Calculated properties

W4B3 (C2/m) by DFT (PBEsol) (remark: without LO-TO splitting) -> ω_max(Γ) 773 1/cm
Hf2ZrTiN2 (Amm2), (010) surface, 11.2 Å film by r2SCAN meta-GGA -> work function 3.60 eV
pyrite-type IrO2, Se-on-Ir substitution (SeIr), Se doping level: 6.25% by r2SCAN meta-GGA -> electronic density of states near the Fermi level (within about 0.4 eV) 0.568 states/eV per atom
HfVCo2Si2 (Pmn21, #31) by WC -> electronic density of states near the Fermi level (within about 0.4 eV) 0.790 states/eV per atom
HfZr3NbN5 (R3m, #160), neutral Zr vacancy (VZr) (site 3 of 3), 30-atom host supercell by DFT (PBEsol) -> electronic density of states near the Fermi level (within about 0.4 eV) 0.324 states/eV per atom
CaScTiPt2 (I-4m2, #119) by DFT (PBEsol) -> bulk elastic modulus 108 GPa
Pu3Ga (Pm-3m), (311) surface, 6.7 Å film by DFT-LDA (remark: not the ground state) -> work function 3.42 eV
Tl2ZrF6 (P-3m1, #164), Cd-on-Tl substitution (CdTl), 1 out of 6 by HSE06 hybrid DFT -> ΔE_sub 1.70 eV
(001) Fe8Sn surface (I4/mmm, #139), slab thickness = 5.3 Å by DFT (PBEsol) -> mean nearest-neighbour distance 2.450 Å, film thickness measured between the outermost atomic centers 4.542 Å, minimum interatomic distance 2.385 Å
Nb2WMo3 (Cmmm, #65) by DFT (PBEsol) -> electronic density of states near the Fermi level (within about 0.4 eV) 0.543 states/eV per atom, Hill-averaged shear modulus G_H 107.1 GPa, Young's modulus (Voigt–Reuss–Hill average) 281.8 GPa, Hill-averaged Poisson ratio 0.315, longitudinal wave velocity of the polycrystalline aggregate 5.912 km s⁻¹, transverse acoustic velocity v_T in polycrystalline form 3.071 km s⁻¹
(0001) BaAu3Bi3 surface (P63/m, #176), slab thickness = 12.0 Å by r2SCAN meta-GGA -> work function 3.69 eV
YMoN3 (P21/m, #11) by HISS -> theoretical energy gap 2.79 eV